Computed values

According to RPBE//rev-vdW-DF2, the reaction Mo((CH3)3CN)(N(CH3)2)* → Mo((CH3)3CN)* + N(CH3)2* on Si-terminated Mo5Si3(110) (remark: a ligand is bound by another atom than usual; the barrier may be too low, as DFT didn't follow the whole path) has an activation barrier relative to the adsorbed reactant of 0.54 eV.
According to optB88-vdW//rev-vdW-DF2, the reaction Mo((CH3)3CN)2(N(CH3)2)2* → Mo(CH3C(CH2)(CH3)N)((CH3)3CN)(N(CH3)2)2* + H* on Mo(110) precovered with 9.1 H per nm² (1.75 nm² cell) (remark: the same calculation in rev-vdW-DF2 missed its lab check on clean surfaces' barriers) has an activation barrier relative to the adsorbed reactant of 1.02 eV, an apparent activation barrier, referenced to the gas-phase reactant of -3.18 eV and a TS energy shift, covered minus clean surface, gas-referenced of 0.64 eV.
At the optB88-vdW//rev-vdW-DF2 level, the reaction TaCp(CO)* → Ta(Cp)* + CO* on Si-terminated TaSi2(10-12) (remark: the same calculation in rev-vdW-DF2 missed its lab check; the surface itself rearranges) shows an activation barrier relative to the adsorbed reactant of 0.60 eV.
At the rev-vdW-DF2 level, O atom transfer from adsorbed WOI<sub>2</sub> to the Si-terminated (112) surface of tetragonal WSi<sub>2</sub>, leaving WI<sub>2</sub>* (remark: this method missed its lab check; the surface itself rearranges; the saddle has no imaginary mode on a rigid slab; the barrier may be too low, as DFT didn't follow the whole path) shows an activation barrier relative to the adsorbed reactant of 0.56 eV.
At the RPBE//rev-vdW-DF2 level, dissociation of adsorbed SiH<sub>2</sub>Cl into adsorbed SiHCl and an adsorbed H atom on Ni-terminated δ-Ni<sub>2</sub>Si(100) (axes b < a < c) shows an activation barrier relative to the adsorbed reactant of 0.28 eV.
According to r2SCAN+rVV10//rev-vdW-DF2, SiHN(C(CH<sub>3</sub>)(NCH<sub>3</sub>))(CH<sub>3</sub>)_ad → SiN(C(CH<sub>3</sub>)(NCH<sub>3</sub>))(CH<sub>3</sub>)_ad + H_ad on CoSi<sub>2</sub>(111) (Si termination) (remark: the same calculation in rev-vdW-DF2 missed its lab check) has an activation barrier relative to the adsorbed reactant of 1.18 eV.
According to r2SCAN+rVV10//rev-vdW-DF2, the reaction CH3C(CH3)CHC(CH3)CH3* → Hdmpd* + H* on Ru(10-11) (Hdmpd: 2,4-dimethyl-1,3-pentadiene) (remark: the same calculation in rev-vdW-DF2 missed its lab check) has an activation barrier relative to the adsorbed reactant of 0.22 eV.
According to r2SCAN+rVV10//rev-vdW-DF2, the dissociation of adsorbed CF<sub>2</sub>O into adsorbed CF<sub>2</sub> and O on W(110) (remark: the same calculation in rev-vdW-DF2 missed its lab check) has an activation barrier relative to the adsorbed reactant of 0.04 eV and an apparent activation barrier, referenced to the gas-phase reactant of -1.57 eV.
According to optB88-vdW//rev-vdW-DF2, CH<sub>3</sub>CH<sub>2</sub>CH<sub>2</sub>* → CH<sub>3</sub>CHCH<sub>2</sub>* + H* on the Si-terminated (10-11) surface of hexagonal MoSi<sub>2</sub> (remark: the same calculation in rev-vdW-DF2 missed its lab check; the surface itself rearranges; the barrier may be too low, as DFT didn't follow the whole path) has an activation barrier relative to the adsorbed reactant of 1.33 eV.
According to RPBE//rev-vdW-DF2, the reaction C6H6* → cyclo[CCHCHCHCHCH]* + H* on Al-terminated γ-TiAl(110) (remark: the reactant is unbound in this method, so this means little) has an activation barrier relative to the adsorbed reactant of 1.40 eV.
At the optB88-vdW//rev-vdW-DF2 level, Ni(PF<sub>3</sub>)<sub>3</sub>* dissociation into Ni(PF<sub>3</sub>)<sub>2</sub>* and PF<sub>3</sub>* on the Al/Ni-terminated NiAl(110) surface (remark: the same calculation in rev-vdW-DF2 missed its lab check; an earlier saddle may be higher) shows an activation barrier relative to the adsorbed reactant of 0.20 eV.
At the optB88-vdW//rev-vdW-DF2 level, Al(CH<sub>3</sub>)<sub>2</sub>ClI* dissociation to Al(CH<sub>3</sub>)<sub>2</sub>I* + Cl* on the Al<sub>3</sub>Sc(111) surface exposing both Al and Sc (remark: the same calculation in rev-vdW-DF2 missed its lab check) shows an activation barrier relative to the adsorbed reactant of 0.30 eV.
At the rev-vdW-DF2 level, the cleavage of adsorbed SiClOCH(CH<sub>2</sub>N(CH<sub>3</sub>)<sub>2</sub>)(CH<sub>3</sub>) into surface-bound 1-dimethylamino-2-propoxide and SiCl fragments on Ni/Si-terminated NiSi(111) (dmap: 1-dimethylamino-2-propoxide) (remark: this method missed its lab check; the saddle has no imaginary mode on a rigid slab; the barrier may be too low, as DFT didn't follow the whole path) shows an activation barrier relative to the adsorbed reactant of 0.24 eV.
According to RPBE//rev-vdW-DF2, the surface reaction ZnCl(ads) → Zn(ads) + Cl(ads) on Rh(111) has an activation barrier relative to the adsorbed reactant of 0.59 eV.
According to RPBE//rev-vdW-DF2, the reaction HMe-amd* → Me-amd* + H* on Ir(111) (HMe-amd: N,N'-dimethylacetamidine, Me-amd: N,N'-dimethylacetamidinate) has an activation barrier relative to the adsorbed reactant of 0.41 eV and an apparent activation barrier, referenced to the gas-phase reactant of 0.06 eV.
According to optB88-vdW//rev-vdW-DF2, the reaction Al(acac)Cl* → AlCl* + acac* on Al-terminated θ-CuAl2(001) (acac: acetylacetonate) (remark: the same calculation in rev-vdW-DF2 missed its lab check; the surface itself rearranges; DFT didn't follow the whole path) has an activation barrier relative to the adsorbed reactant of 0.79 eV.
At the optB88-vdW//rev-vdW-DF2 level, CH<sub>3</sub>C(C)C(CH)CH<sub>3</sub>* dissociation to CH<sub>3</sub>C(C)CCH<sub>3</sub>* + CH* over the Ru/Si-terminated CsCl-type RuSi(110) slab (remark: the same calculation in rev-vdW-DF2 missed its lab check) shows an activation barrier relative to the adsorbed reactant of 1.30 eV.
According to rev-vdW-DF2, CH<sub>3</sub>CH(CH<sub>3</sub>)NCHCHNC(CH<sub>3</sub>)CH<sub>3</sub>* dissociation to CH<sub>3</sub>CH(CH<sub>3</sub>)NCHCHNC(CH<sub>2</sub>)CH<sub>3</sub>* + H* on the CoAl(110) surface exposing both Al and Co (remark: this method missed its lab check; the program warned about an electronic state) has an activation barrier relative to the adsorbed reactant of 0.77 eV.
According to rev-vdW-DF2, the elementary step SiH<sub>2</sub>Cl<sub>2</sub>* + * → SiH<sub>2</sub>Cl* + Cl* on C54-TiSi<sub>2</sub>(111) with Si termination (remark: this method missed its lab check; only an estimate, as no saddle converged) has an activation barrier relative to the adsorbed reactant of 0.13 eV and an apparent activation barrier, referenced to the gas-phase reactant of -0.33 eV.
At the optB88-vdW//rev-vdW-DF2 level, the reaction Al(C2H5)F* → Al(C2H5)* + F* on Al-terminated Al3Ti(110) (remark: the same calculation in rev-vdW-DF2 missed its lab check) shows an activation barrier relative to the adsorbed reactant of 0.52 eV.
At the RPBE//rev-vdW-DF2 level, the reaction RuH(PF3)2* → RuH(PF3)* + PF3* on Al-terminated RuAl(100) (remark: only an estimate, as no saddle converged) shows an activation barrier relative to the adsorbed reactant of 2.02 eV.
According to rev-vdW-DF2, cyclo[CH(SiI<sub>3</sub>)CHCHCHCH]* → C5H5* + SiI<sub>3</sub>* on the Si-terminated IrSi(011) surface (b < a < c) (remark: this method missed its lab check) has an activation barrier relative to the adsorbed reactant of 1.03 eV and an apparent activation barrier, referenced to the gas-phase reactant of -0.93 eV.
At the RPBE//rev-vdW-DF2 level, the reaction CH* → C* + H* on Ni(111) shows an activation barrier relative to the adsorbed reactant of 1.43 eV.
At the r2SCAN+rVV10//rev-vdW-DF2 level, the reaction SiCl3N(C(CH3)(NCH(CH3)2))(CH(CH3)2)* → SiCl2N(C(CH3)(NCH(CH3)2))(CH(CH3)2)* + Cl* on Si-terminated NiSi2(111) (remark: the same calculation in rev-vdW-DF2 missed its lab check; a lower, chelated state may have been missed; the saddle is mainly another motion than the bond's breaking) shows an activation barrier relative to the adsorbed reactant of 0.72 eV.
According to optB88-vdW//rev-vdW-DF2, the reaction Hf(NH2)(HI)I2* → Hf(NH2)I2* + HI* on Hf/N-terminated HfN(100) (remark: the same calculation in rev-vdW-DF2 missed its lab check; the program warned about an electronic state; freeing the products takes more than this barrier; a reactant or product has no intact minimum) has an activation barrier relative to the adsorbed reactant of 0.16 eV.
At the RPBE//rev-vdW-DF2 level, CH<sub>2</sub>OH* dissociation to CHOH* + H* on the TiN(100) surface exposing both N and Ti shows an activation barrier relative to the adsorbed reactant of 1.85 eV.
According to rev-vdW-DF2, the reaction cyclo[C(CH3)(Si)CHCHCHCH]* → (MeCp)* + Si* on Si-terminated PtSi(011) (axes b < a < c) (remark: this method missed its lab check) has an activation barrier relative to the adsorbed reactant of 0.75 eV.
According to r2SCAN+rVV10//rev-vdW-DF2, the splitting of adsorbed SiBr<sub>3</sub>I into adsorbed SiBr<sub>3</sub> and one iodine adatom on the silicon-terminated (210) face of TiSi (axis lengths b < c < a) (remark: the same calculation in rev-vdW-DF2 missed its lab check; it probably has a faster way to split; DFT didn't follow the whole path) has an activation barrier relative to the adsorbed reactant of 0.23 eV and an apparent activation barrier, referenced to the gas-phase reactant of -0.71 eV.
At the rev-vdW-DF2 level, SiH<sub>2</sub>OC(CH<sub>3</sub>)(CHC(CH<sub>3</sub>)(O))* → acac* + SiH<sub>2</sub>* on Cu(111) (acac: acetylacetonate) (remark: this method missed its lab check) shows an activation barrier relative to the adsorbed reactant of 0.82 eV.
According to optB88-vdW//rev-vdW-DF2, SiH<sub>3</sub>OC(CH<sub>3</sub>)(CHC(CH<sub>3</sub>)(O))(ads) → SiH<sub>2</sub>OC(CH<sub>3</sub>)(CHC(CH<sub>3</sub>)(O))(ads) + H(ads) on Co(0001) (remark: the same calculation in rev-vdW-DF2 missed its lab check; a lower, chelated state may have been missed; the path may rise further; it probably has a faster way to split; only an estimate, as no saddle converged; further bonds break past the saddle) has an activation barrier relative to the adsorbed reactant of 0.30 eV.